Calculated properties

Within r²SCAN, Mo4Rh8Co3Ni in Cm (remark: doubtful) is found to have a volume of 13.4 Å³/atom.

TiCo7 in P-6m2 (ε_biax = -0.75% in the (0001) plane) was studied in r²SCAN (remark: doubtful), where its volume equals 11.0 Å³/atom.

CaCd3Se2Te2 in P3m1 was studied in HSE, where its E_form equals -0.87 eV/atom.

YNi4Si6 in I-42m was studied in HSE, where its calculated bandgap equals 0.00 eV.

CaPdP in P63/mmc (ε_biax = +2% in the (10-10) plane) was studied in WC, where its D(E) averaged from about 0.2 eV below to about 0.2 eV above EF equals 0.598 states/eV per atom.

GaAlBSb3 in Cm (P1 ordering, 57% unlike pairs) was studied in r²SCAN, where its volume equals 25.2 Å³/atom.

PdNiInBi in P4mm was studied in GGA-PBEsol, where its volume equals 18.7 Å³/atom.

SrPbMo2O8 in I-4 (+1.6% uniaxial strain along [001]) was studied in r²SCAN, where its elastic strain energy equals 0.761 meV/atom and its σ_uniaxial (tensile > 0) equals 1.192 GPa.

Within r²SCAN, RePd6Au2 in C2/m (+1% biaxial strain in the (010) plane, other dimensions held) is found to have a 589 nm reflectivity of 68.55 %, a refractive index at 589 nm of 2.882, an extinction coefficient κ (λ = 589 nm) of 4.646, a refractive index at 193 nm of 1.069 and an extinction coefficient κ (λ = 193 nm) of 1.675.

Within PET-OMat-S (machine-learned potential), LiYbTe2 in Fd-3m is found to have a polycrystalline transverse sound velocity of 1.787 km/s and a θD from elastic constants of 194.3 K.

Within GGA-PBEsol, MgAu5Hg2 in I4/mmm is found to have a volume of 17.9 Å³/atom.

MnPt4Cd3 in Pmmm was studied in HSE, where its magnetic moment per atom equals 0.60 Bohr magnetons per atom.